Simulation summary

| formula | symmetry | system | theory | remark | result | experiment |
|---|---|---|---|---|---|---|
| CdSeO4 | Pmn21 | (100) surface, 6.6 Å film | HSE06@PBE | - | calculated VBM–CBM gap 4.14 eV | - |
| HNiOF | R3m | Bi substituting for Ni, 1 in 7 | PBEsol+DMFT | - | largest long-lived d-shell local moment in the paramagnetic state 1.918 μ_B; largest instantaneous d-shell magnetic moment 1.940 μ_B | - |
| tetragonal Ru2Al3 | I4/mmm | - | BLYP | - | DOS within ~0.4 eV of EF 0.310 states/eV per atom | - |
| triclinic Sn7Ge9 | P1 | - | DFT (LDA) | - | calculated energy gap between occupied and unoccupied states 0.000 eV | - |
| rhombohedral palladium (Pd) | R-3m | (0001) slab, 4.5 Å thick film | HSEsol | - | calculated VBM–CBM gap 0.00 eV | bulk Pd (phase not stated): band gap 0 eV (a metal, no gap) |
| monoclinic KHgSe | C2/m | - | PET-MAD-S 1.6+D3(BJ) (machine-learned potential) | - | formation energy per atom -0.84 eV per atom | - |
| tetragonal beryllium sulfide (BeS) | P42/mnm | - | mBJ | - | median energy of optical transitions 8.521 eV | - |
| CoNiAl6 | R3m | - | EAM (force field) | - | compression modulus 70 GPa | - |
| tetragonal Au4Ag3Al (110) | P4/mmm | 6.3 Å thick film | DFT-r2SCAN | doubtful | DOS within ~0.2 eV of EF 0.303 states/eV per atom | - |
| tetragonal SrGeN2 | I-42d | - | DFT-PBEsol | without LO-TO splitting | highest phonon wavenumber at q = 0 (without LO–TO splitting) 773 cm-1 | - |
| cubic Ag4MoWO8 | F-43m | - | DFT-PBEsol | - | formation energy per atom -1.18 eV per atom | - |
| tetragonal W3RuIr2 (101) | P4/mmm | 10.7 Å thick film | optB86b-vdW | - | vacuum work function 4.78 eV | - |
| HfPt2S3Se3 | - | nitrogen replacing sulfur (N_S) (site 2 of 3) in a sheet, substitution level 1/9 | DFT (LDA) | doubtful: it includes the strain energy of another functional's geometry | substitutional energy 2.69 eV | - |
| orthorhombic K2NaI3 | Immm | - | DFT-HSE06 | - | calculated Eg^dir 4.675 eV | - |
| tetragonal germanium nitride (Ge3N4) | I41/amd | molybdenum replacing germanium (Mo_Ge) (6-fold site), substitution level 1/12 | PBEsol+SOC | doubtful: the moment doesn't fit the electron count, so bands are partly filled on this k-mesh | calculated largest energy gap near the Fermi level 0.421 eV; calculated energy gap between occupied and unoccupied states 0.000 eV | - |
| monoclinic BaSr2CaSe4 | P2/m | - | r2SCAN50 | - | calculated largest energy gap near the Fermi level 5.321 eV; calculated energy gap between occupied and unoccupied states 5.321 eV | - |